Within rev-vdW-DF2//r2SCAN+rVV10, the reaction SiH2* → SiH* + H* (decomposition of an adsorbed fragment; the group's H moves to a surface Si atom that is two bonds from its site) bridging the two atoms of one dimer (Si and Si) on otherwise clean Si(001)-2×1 under +1.5% in-plane strain (2.44 nm² surface cell) (remark: r2SCAN+rVV10 missed its lab check on barriers; the path was followed in a higher electronic state) is found to have an energy barrier of 1.14 eV and a ΔE‡_rev of 1.00 eV.